Within DD-RSH-CAM, the Ar_{i} defect in ordered In0.125Al0.875N [Cm, #8] (chemically ordered alloy) is found to have a r_min(Ar–N), charge state q = +2 of 1.76 Å, a r_min(Ar–N), charge state q = +1 of 2.06 Å and a r_min(Ar–Al), charge state q = 0 of 2.11 Å.